DFT results

Formula & Symmetry & Case & Theory & Remark & Result \\
\hline
In3GaBSb5 & R3m & -2% uniaxial strain along [0001] & PET-MAD-S 1.6 (machine-learned potential) & - & elastic strain energy 3.185 meV/atom; longitudinal stress in uniaxial tension (+) or compression (−) -1.691 GPa \\
Cl₄KTl & I4₁/a & +4.5% (100) biaxial strain & evGW@r²SCAN & - & calculated min. direct gap 6.077 eV \\
ordered Hf₀.₅Ti₀.₅VN & Pm & - & SevenNet-l3i5 (machine-learned potential) & doubtful: it relaxed to a cell whose proportions differ from the given one's by over 8% & V/N 12.1 Å³/atom \\
Cd₂HgS₂Se & Imm2 & - & r²SCAN & - & formation energy from the elements -0.59 eV per atom \\
C₁₄H₁₂F₁₂I₂N₂ & P1̄ & - & PET-MAD-S 1.6+D3(BJ) (machine-learned potential) & - & lowest optical phonon frequency at Γ (imaginary shown as negative) 28.87 cm-1 \\
Cu₃MnPt₄ & Pmmm & - & BEEF-vdW & - & density of states within about 0.2 eV of the Fermi energy 0.614 states/eV per atom; spin polarization near EF 27.35 %; maximum local spin moment 3.718 μ_B \\
N₄SiY₂Zn & I4̄2m & using the ZnY₂GeN₄ cell parameters & HSE06 & - & calculated electronic band gap 1.81 eV \\
Sn2GeC & P-6m2 & - & MS2 & doubtful: it includes the strain energy of another functional's geometry & formation energy from the elements 0.68 eV per atom \\